Computed values

* SrNb2F11 [No. 72]: r2SCAN normalized volume derivative of the magnetic moment, (V/M)(dM/dV) 0.03, inverse volume compressibility 56.0 GPa
* NaFe2Br8 [P-1]: r²SCAN+U+rVV10 number of 3d electrons per iron atom in filled states 5.9, occupied Fe 3d band center relative to the valence band maximum -5.38 eV, number of 4p electrons per bromine atom in filled states 5.4, occupied Br 4p band center relative to the valence band maximum -1.48 eV
* YScPdAg [No. 99]: r2SCAN wavelength of the dip in R(λ) 410 nm, reflectance at the dip 25 %
* YNi2Si [No. 194]: r2SCAN Vzz(Y) -7.49 ×10²¹ V/m², (Vxx − Vyy)/Vzz at the Y site 0.00, Vzz(Ni) 3.26 ×10²¹ V/m², (Vxx − Vyy)/Vzz at the Ni site 0.00, abs(CQ) for Ni 12.8 MHz, highest Ni NQR frequency 6.39 MHz
* LiRhSn4 [No. 140]: r2SCAN (remark: metallic, and in good metals electrons carry most of the heat) Pugh's ratio B/G 1.47, P-wave velocity VP 4.19 km s⁻¹, speed of sound (transverse waves) 2.50 km s⁻¹, mean sound velocity vm 2.77 km s⁻¹, T_Debye 299 K, glass limit of κ_lat 0.67 W/m·K
* Ca3RhCu3 [No. 12]: r2SCAN Drude plasma frequency 2.94 eV, rms band velocity at the Fermi level 4.26 ×10⁵ m/s, ρλ 27.0 ×10⁻¹⁶ Ω m², ωp,min 2.74 eV, ωp,max 3.12 eV, figure of merit ρλ along the optimal transport axis 23.7 ×10⁻¹⁶ Ω m²
* KScGeSe3 [No. 11]: r²SCAN+rVV10 density of states effective mass for electrons 0.90 m₀, effective density of states for electrons at T = 300 K 2.1e+19 cm^-3, CB1–CB2 separation 0.15 eV, mh 1.0 m₀, hole density-of-states effective mass 2.6 m₀, hole effective density of states (Nv) at 300 K 1e+20 cm^-3
* La6As2Te3S [No. 12]: r²SCAN+rVV10 3p-projected local density of states at the Fermi level per eV per sulfur atom 0.038
* Sr2InUO6 [No. 14]: r²SCAN+U formation energy per atom -3.10 eV/atom
* CaAg3In3 [No. 59]: r2SCAN resistivity–mean free path product along the worst axis 25.9 ×10⁻¹⁶ Ω m²
* Li3AuSe2 [No. 72]: HSE06 calculated smallest direct gap 3.04 eV, calculated band gap including spin-orbit coupling 2.72 eV, calculated minimum direct band gap with spin-orbit coupling 2.83 eV
* Ti2Se3 [No. 167]: r²SCAN with spin–orbit coupling magnetocrystalline anisotropy K 0.13 MJ/m³, anisotropy energy E_ani 0.041 meV per magnetic atom, magnetocrystalline anisotropy field μ₀H_A 1.4 T, magnetic hardness parameter 1.78, upper limit of the energy product 10 kJ/m³, spin magnetization 0.22 T
* Fe2Pd8Si [No. 12]: r2SCAN calculated band gap Eg 0.00 eV
* ScCuGa [P-62m]: r2SCAN average Sc Bader charge 1.55 e, average Cu Bader charge -1.06 e, average Ga Bader charge -0.48 e
* CsGaSnS4 [No. 11]: r²SCAN+rVV10 formation energy per atom -0.89 eV/atom
* La3NSe2 [No. 15]: r²SCAN+rVV10 CIE L* 42, CIELAB a* 2, colour coordinate b* -16, C* (CIELAB color) 16
* Ni6CuAl5 [No. 71]: r2SCAN CIE L* 72, CIELAB a* 2, colour coordinate b* 8, C* (CIELAB color) 8
* K3CaIrO6 [No. 167]: r2SCAN atomic volume 16.1 Å^3/atom
* Rb2TcBr4Cl2 [I4/mmm]: r²SCAN+rVV10 first-neighbor distance r(Tc–Cl) 2.36 angstrom, first-neighbor distance r(Tc–Br) 2.52 angstrom, first-neighbor distance r(Rb–Br) 3.61 angstrom
* HgCdTeS [R3m]: r²SCAN+rVV10 mean Hg Bader volume 27.3 Å³, mean Cd Bader volume 22.7 Å³, mean Te Bader volume 38.2 Å³, mean S Bader volume 30.7 Å³
* Ti3Co4Sn [No. 123]: r2SCAN magnitude of the spin contribution to the cobalt magnetic moment in the presence of SOC 1.34 Bohr magnetons, net spin moment μS from a spin-orbit calculation 3.96 μB per formula unit
* BiBS3O12 [No. 15]: r2SCAN first-neighbor distance r(S–O) 1.43 angstrom, first-neighbor distance r(B–O) 1.45 angstrom, first-neighbor distance r(Bi–O) 2.35 angstrom
* ScMgAu2 [Fm-3m]: r2SCAN ε2 at 0.5 eV excluding the intraband (Drude) term 105, ε2 at 0.75 eV excluding the intraband (Drude) term 39, ε2 at 1 eV excluding the intraband (Drude) term 14, ε2 at 1.25 eV excluding the intraband (Drude) term 7.5, ε2 at 1.5 eV excluding the intraband (Drude) term 5.1, ε2 at 2 eV excluding the intraband (Drude) term 5.2
* KMnHfS3 [No. 63]: HSE06 calculated band gap Eg 0.00 eV
* KTlZrTe3 [No. 11]: r²SCAN+rVV10 first-neighbor distance r(Zr–Te) 2.79 angstrom, first-neighbor distance r(Tl–Te) 3.26 angstrom, first-neighbor distance r(K–Te) 3.48 angstrom
* HgCd4Cl8 [No. 12]: HSE06 calculated band gap Eg 2.19 eV
* CsCuCo2Cl8 [No. 148]: r²SCAN+U+rVV10 average Cs Bader charge 0.88 e, average Cu Bader charge 1.13 e, average Co Bader charge 1.23 e, average Cl Bader charge -0.56 e
* MgCd4O5 [No. 139]: r²SCAN shifted to the HSE06 gap n(E ⊥ c) at 589 nm 2.33, index of refraction for c-polarized light (589 nm) 2.29
* Sc5NiGa4 [P4/mmm]: r2SCAN atomic volume 18.0 Å^3/atom
* Ca2PtO4 [Pbam]: r2SCAN hole effective mass along the b axis 1.5 m₀, effective mass of holes in the c direction 2.1 m₀, hole effective mass along a 3.6 m₀
* Y4Pt5Zn [No. 12]: r2SCAN ε2 at 0.5 eV excluding the intraband (Drude) term 84, ε2 at 0.75 eV excluding the intraband (Drude) term 56, ε2 at 1 eV excluding the intraband (Drude) term 36, ε2 at 1.25 eV excluding the intraband (Drude) term 26, ε2 at 1.5 eV excluding the intraband (Drude) term 21, ε2 at 2 eV excluding the intraband (Drude) term 13
* Mn4CoIrSi2 [P-4m2]: r2SCAN magnitude of the spin contribution to the cobalt magnetic moment in the presence of SOC 1.39 Bohr magnetons, net spin moment μS from a spin-orbit calculation 5.03 μB per formula unit